Computed values

compound & symmetry & system & theory & remark & result \\
\hline
first intermediate in the aqueous cleavage of the Ge-H bond of GeF3-H by HF2⁻ & - & 3 further explicit waters, etchant at 1 mol/L, associative path; at this point: adduct & B3LYP-D4/C-PCM & - & Ge–H distance to the leaving group 1.519 angstrom \\
6-atom Mo nucleus on a Cu(100) substrate & - & non-reacted adsorption configuration & r2SCAN+rVV10 & this method missed its lab check & energy of the heaped or upright form less the flat-lying form 1.26 eV \\
isolated neutral N–N atom pair & - & CM-frame energies, classical scattering off the repulsive wall of the lowest electronic state found & scalar-relativistic MP2 & not checked against measurements; less sure, as one determinant describes the pair poorly & elastic momentum-transfer cross section Q$_{m}$ at 1000 eV 0.235 Å²; elastic momentum-transfer cross section Q$_{m}$ at 3000 eV 0.0776 Å² \\
adsorbate-free Ru(0001) & - & Cl atom (bonded to Al, and to Ru of the surface) of intact adsorbed AlMe2Cl, θ = 0.99 nm⁻² & r2SCAN+rVV10 & at best metastable, as a reacted form is lower & length of the Cl–Al bond 2.23 angstrom; Cl–Ru(surf) bond length 2.54 angstrom; height above the topmost non-hydrogen atom of the adsorbate-free surface 2.5 angstrom \\
*Al(CH$_{2}$CHCH$_{2}$)Cl → *Al(CH$_{2}$CHCH$_{2}$) + *Cl on the Al/Rh-terminated RhAl(110) facet & - & - & rev-vdW-DF2 & - & Al-Cl bond length in the transition state (breaking bond) 2.78 angstrom; magnitude of the imaginary frequency at the transition state in the rigid-slab approximation 86 cm-1; net Bader charge of the adsorbate at the transition state 0.39 e; ZPE correction to E$_{a}$,fwd -0.01 eV \\
alpha-Al$_{2}$O$_{3}$ & No. 167 & nearest-neighbor C$_{Al}$–F$_{O}$ pair, lowest-energy configuration for each charge state & DD-r2SCAN & not checked against measurements & E(2+/+) - E$_{VBM}$ 5.26 eV; ∂(ε(+2/+1) − E$_{VBM}$)/∂P -18 meV/GPa; pressure derivative of the (+2/+1) level depth below the conduction-band minimum 69 meV/GPa \\
Ta in place of one Si atom 4.5 Å below the Si-terminated hexagonal MoSi2(10-11) surface & - & - & r2SCAN+rVV10 on rescaled rev-vdW-DF2 geometries & the same calculation in rev-vdW-DF2 missed its lab check on pure metals & substitution energy of Ta for Si relative to bulk Ta and bulk Si 1.77 eV \\
the gas-phase ligand exchange Sn(CH3)4 + AlH3 → SnH(CH3)3 + AlH2(CH3) & - & - & r2SCAN-D4//ωB97X-D3(BJ) & not checked against measurements & heat of reaction ΔH at 298 K -23.0 kJ mol⁻¹ \\
C1 Si1 & No. 186 & (0001) 1SSF(4,2), 6H polytype, Zhdanov symbol read towards the Si-terminated face, in-plane biaxial strain of +2% (tensile) & PBEsol on r2SCAN geometries & - & electron potential-energy step across the fault, towards the cation face -0.002 eV \\
amorphous In-Ga-Zn oxide (In:Ga:Zn = 1:2:1) & - & O atom (neighbours Zn at 2.05 Å (which has 4 O), Zn at 2.07 Å (4 O), In at 2.15 Å (4 O), In at 2.17 Å (5 O); 2.92 Å from the defect) at an O vacancy (charge +1; the missing O was bonded to 3 In and 1 Ga; nearest metals In at 2.4 Å, In at 2.4 Å, In at 2.6 Å, Ga at 2.9 Å and Zn at 3.1 Å) & DFT-r2SCAN & a learned potential made the glass; it may ionize in a larger cell; this form is never the stable one in HSE06 & s-channel spin population in the atom's projector augmented-wave sphere 0.011 electrons; spin-up minus spin-down p occupancy of the atom's PAW sphere 0.068 electrons \\
atomic H adsorbed on α-cristobalite SiO2(101) with 4.9 single silanols per nm² & - & θ = 0.61 nm⁻² & rev-vdW-DF2//r2SCAN+rVV10 & the same calculation in r2SCAN+rVV10 missed its lab check & E$_{ad}$ (negative values indicate attraction to the surface) -0.07 eV; ΔE$_{ads}$ relative to ½ H$_{2}$(g) 2.36 eV \\
Ti/h-BN free-standing monolayer with a pentagon-heptagon grain boundary, tilt angle 21.8°, homoelemental B-B bonds (one Ti atom) & - & transition-state structure for through-plane migration across the sheet & r2SCAN+rVV10 & - & signed height from the midplane of the layer, positive above 0.06 angstrom; net Bader charge of Ti 1.40 e; Hirshfeld spin moment of Ti 1.03 μ_B; total magnetisation 2 μ_B; minimum Ti–N distance 1.87 angstrom; minimum Ti–B distance 1.98 angstrom \\
homogeneous gas-phase protolytic reaction between SiCl(CH$_{3}$)$_{3}$ and CH$_{3}$OH producing Si(CH$_{3}$)$_{3}$(OCH$_{3}$) and HCl & - & - & transition-state theory with Eckart tunneling on ωB97M-V//ωB97X-D3(BJ) & this method missed its lab check on rates & log10 of the reaction efficiency k/k$_{coll}$ at 100 °C in the high-pressure limit -18.4; log10 of the reaction efficiency k/k$_{coll}$ at 200 °C in the high-pressure limit -15.6; log10 of the reaction efficiency k/k$_{coll}$ at 300 °C in the high-pressure limit -13.9; log10 of the reaction efficiency k/k$_{coll}$ at 400 °C in the high-pressure limit -12.6 \\
reduced-density amorphous InGaZnO$_{4}$ (ρ = 4.75 g cm⁻³) & - & In atom (bonded to 5 O at 2.05 to 2.22 Å), pristine, quenched model 4 & HSE06 on r2SCAN geometries & such values missed their lab check, which had only other elements; a learned potential made the glass; the sign means little, as η is near 1 & ¹¹⁵In nuclear quadrupole coupling constant (C_Q) 98 MHz \\
amorphous indium gallium zinc oxide with an atomic ratio of In:Ga:Zn = 5:1:6 & - & O atom (bonded to 4 Zn at 1.90 to 2.02 Å), pristine, quenched model 2 & r2SCAN with semicore states & such values missed their lab check; a learned potential made the glass & ¹⁷O quadrupole coupling C_Q (eQV_zz/h) -1.70 MHz \\
gas-phase reaction Y(NMe2)3 → Y(NMe2)2 + NMe2 & - & - & a collision-limit estimate on ωB97M(2)//PBE0-D3(BJ) & not checked against measurements & log10 of the upper limit to the high-pressure-limit rate constant (s⁻¹) at 200 °C -17.8; log10 of the upper limit to the high-pressure-limit rate constant (s⁻¹) at 300 °C -11.3; log10 of the upper limit to the high-pressure-limit rate constant (s⁻¹) at 400 °C -6.7 \\
amorphous In-Zn oxide (In:Zn = 2:1) & - & O atom (bonded to 3 In; 2.96 Å from the defect) at an O vacancy (charge 0; the missing O was bonded to 3 In; nearest metals In at 1.7 Å, In at 1.8 Å, In at 2.8 Å, In at 3.3 Å and In at 3.7 Å) & HSE06 on r2SCAN geometries & such values missed their lab check; a learned potential made the glass & ¹⁷O quadrupole coupling C_Q (eQV_zz/h) -5.82 MHz \\
bare TiN(100) surface & - & C atom (bonded to 3 H and C; one of 2 alike) of intact adsorbed iPrOH, θ = 0.86 nm⁻² & RPBE ΔSCF on r2SCAN+rVV10 geometries & its lab check passed, but had no case like this; the hole is probably overscreened in this small cell & C 1s core-level binding energy relative to E$_{F}$ (calibrated against one experimental peak) 286.29 eV \\
gas-phase dissociation CrMe2⁻ → CrMe + CH3⁻ & - & - & ωB97M-V//ωB97X-D3(BJ) & not checked against measurements & reaction energy for dissociation at 0 K 2.92 eV \\
bare anatase TiO2(101) & - & reaction Hf(NMe2)4 → Hf(NMe2)3* + NMe2* (dissociative adsorption), 1.16 nm² cell & r2SCAN+rVV10 & crowded by its periodic images & transition-state Bader charge of the reacting Ti atom 2.31 e; transition-state Bader charge of the reacting O atom -1.25 e; transition-state Bader charge of the reacting Hf atom 2.52 e; transition-state Bader charge of the reacting N atom -1.20 e \\
otherwise H-saturated Si(110) & - & reaction SiH2Cl2(g) → SiHCl2* + H* (dissociative adsorption) at two bonded surface atoms (bare Si and bare Si), 1.25 nm² surface cell & transition-state theory on RPBE//r2SCAN+rVV10 & r2SCAN+rVV10 missed its lab check on barriers & lg(r/s⁻¹) per free surface site, gas → TS, 1 Torr, 400 °C -4.0; lg(r/s⁻¹) per free surface site, gas → TS, 1 Torr, 600 °C -2.8; lg(r/s⁻¹) per free surface site, gas → TS, 1 Torr, 800 °C -2.0; lg(r/s⁻¹) per free surface site, gas → TS, 1 Torr, 1000 °C -1.5 \\
amorphous indium gallium zinc oxide with an atomic ratio of In:Ga:Zn = 1:3:2 & - & O atom (bonded to 1 In and 2 Ga at 1.87 to 2.20 Å), pristine, quenched model 1 & DFT-r2SCAN & such values missed their lab check; a learned potential made the glass & ¹⁷O quadrupole coupling C_Q (eQV_zz/h) 4.89 MHz; quadrupolar asymmetry parameter η$_{Q}$ 0.50 \\
added indium atom in borosilicate glass with B:Si = 4:15 & - & charge state q = +1, electron chemical potential at midgap, average over the cells' most stable sites & DFT-r2SCAN & not checked against measurements; the glass is a bond-switching model & formation energy with μ_In = E(bulk In) 0.50 eV; E$_{sol}$ (ref. free In atom) -1.90 eV \\
an O vacancy near the interface of monoclinic HfO2(001) on amorphous SiO2 & - & 5.9 Å into the monoclinic HfO2 from interface 1, total charge 0, reaction: among the atoms of the O vacancy + H2, a step that breaks Hf-H, Hf-H and Hf-H and forms Hf-H and Hf-H & RPBE & one path at one site in one model; not checked against measurements & reaction energy 0.05 eV \\
an In vacancy near the interface of amorphous HfO2 on amorphous In3GaZn2O8 & - & 3.2 Å into the amorphous In3GaZn2O8 from interface 1 & DFT-r2SCAN & one site in one model; shallow levels aren't counted; includes a wider rearrangement of the stack & stable charge state at the a-In$_{3}$GaZn$_{2}$O$_{8}$ VBM 1 e; q(E$_{F}$ = E$_{CBM}$), a-In$_{3}$GaZn$_{2}$O$_{8}$ -3 e \\
wurtzite AlN co-doped with Mg (8.33% of cation sites) and Sn (8.33% of cation sites) & - & cell and ions relaxed to zero stress, one Al$_{40}$Mg$_{4}$Sn$_{4}$N$_{48}$ SQS cell, single ferroelectric domain & DFT-HSE06 & the same calculation in r2SCAN+rVV10 missed its lab check & piezoelectric charge coefficient (d33) 6.6 pm/V; piezoelectric charge coefficient (d31) -2.7 pm/V; piezoelectric charge coefficient (d15) -3.3 pm/V; piezoelectric strain coefficient d33,f of a laterally clamped film, along c 4.89 pm/V \\
Si_2O≡Si dangling bond near the interface in Si(001)/SiO$_{2}$/HfO$_{2}$ & - & 0.6 Å into the Si from interface 1, the upper (001) face of Si against SiO2, total charge 0, reaction: Si• + H2O → Si-OH + H & r2SCAN+rVV10 & one path at one site in one model; the released atom ends up bonded, not free; an end point may not be fully relaxed; not checked against measurements & E$_{a}$ (forward) 1.99 eV; reverse activation energy 0.65 eV; reaction energy 1.33 eV \\
aqueous WO$_{2}$(OH)-OWO$_{2}$OH + OH⁻ reaction (W–O cleavage, WO$_{3}$ cluster model) & - & 1 further explicit water, etchant at 1 mol/L, hydrolysis & PBE0-D3(BJ)/SMD//B3LYP-D4 & this method missed its lab check; the change with temperature is unreliable; the metal has fewer neighbors than in many solids, so may react far more easily than its film; the metal may hold too few waters; with so few waters the separated reactants lie too high, so the etchant seems too reactive; ωB97M-V's barriers on metals are below measured ones; forms with a further bridge, which can be much lower, were left out & log10 of the pseudo-first-order Eyring rate constant per bond in s⁻¹ at 80 °C and 1 mol/L etchant 10.6 \\
surface reaction SiCH3* + H* → CH4* + Si* on the Si-terminated NiSi2(111) surface & - & - & rev-vdW-DF2 & - & C-Si bond length in the transition state (breaking bond) 2.23 angstrom; TS C···H distance (bond formation) 1.37 angstrom; magnitude of the imaginary frequency at the transition state in the rigid-slab approximation 1231 cm-1; net Bader charge of the adsorbate at the transition state 0.15 e; ZPE correction to E$_{a}$,fwd -0.10 eV \\
wurtzite AlN with Mg on 16.7% of the cation sites and Zr on 16.7% of the cation sites & - & (0001) film at +2% biaxial strain, one quasi-random Al32Mg8Zr8N48 cell & DFT (LDA) & the same calculation in r2SCAN+rVV10 missed its lab check & k_t² 33.6 % \\
transition state of the gas-phase reaction MoOF4 + SiF(OH)(OSiH3)2 → Mo(OSiF(OSiH3)2)(OH)F4 & - & singlet path; second reactant: a molecular model of a silanol beside a fluoride; surface modeled: silica & ωB97X-D3(BJ) & - & modulus of the imaginary frequency ω‡ 1377 cm-1; overall charge on the first reactant's atoms by Hirshfeld (stockholder) partitioning 0.07 e \\
Ga1 N1 & - & nearest-neighbor Ca$_{Ga}$–V$_{N}$ pair, M$_{tot}$ = 1 μ_B at q = +1, M$_{tot}$ = 0 μ_B at q = 0 & DD-r2SCAN & such values missed their lab check & vertical transition energy for radiative electron capture, initial charge state +1 1.50 eV; vertical optical transition energy for electron ionization at q = 0 3.37 eV; photon energy of vertical emission on hole capture at charge 0, if radiative 0.32 eV; vertical photoionisation energy for hole release from charge state +1 2.19 eV \\